With PBEsol+D3, we obtain for Ga8TeSe7 (P3m1) a hole mass (harmonic mean over directions) of 0.275 m_e.
With LDA, we obtain for a nanosheet of Mo2SeS3 a hole mass (harmonic mean over directions) of 0.605 m_e.
With PBE, we obtain for ScCu2InO4 (C2/m) (-1% biaxial strain in the (001) plane) (remark: doubtful) a hole mass (harmonic mean over directions) of 3.590 m_e.
With PBE, we obtain for CdZnS2 (P3m1) (+2.4% biaxial strain in the (10-10) plane, other dimensions held) a hole mass (harmonic mean over directions) of 0.457 m_e, an energy relative to the unstrained cell of 10.00 meV/atom and a mean in-plane stress, positive in tension of 3.030 GPa.
Calculations on GaTaC2 (P63mc) with PBEsol (remark: doubtful) yield a hole mass (harmonic mean over directions) of 4.059 m_e.
Calculations on MgZnSSe (P3m1) with LDA yield a hole mass (harmonic mean over directions) of 0.385 m_e.
With TASK, we obtain for K2CuSb (Cmcm) (+2% equibiaxial strain in (001), other strain components zero) a hole mass (harmonic mean over directions) of 1.893 m_e.
With PBE+D3(BJ), we obtain for ScTaCl8 (P2) (remark: doubtful) a hole mass (harmonic mean over directions) of 2.136 m_e.
With PBE, we obtain for Sc3InN4 (C2/m) (-3% equibiaxial strain in (001), other strain components zero) a hole mass (harmonic mean over directions) of 0.639 m_e and a mean in-plane stress, positive in tension of -16.35 GPa.
With LDA, we obtain for 8H-silicon carbide (P6_3mc) a hole mass (harmonic mean over directions) of 0.635 m_e. In the lab, SiC (6H, P63mc) shows a hole mass of 1 m_e.
Calculations on cubic BaTiO3 (Pm-3m) with revPBE (remark: doubtful) yield a hole mass (harmonic mean over directions) of 1.116 m_e.
With WC, we obtain for a nanosheet of TiSn3S8 a hole mass (harmonic mean over directions) of 0.309 m_e.